Hf(NH2) on Hf/N-terminated HfN(100) was studied in optB88-vdW//rev-vdW-DF2 (remark: the same calculation in rev-vdW-DF2 missed its lab check), where its formation energy with Hf(s), NH3(g) and H2(g) as reference states equals -0.04 eV.

Within optB88-vdW//rev-vdW-DF2, CHCCHC adsorbed on Ru(10-15) (remark: the same calculation in rev-vdW-DF2 missed its lab check) is found to have a formation energy referenced to gas-phase CH4 and H2 of 3.79 eV.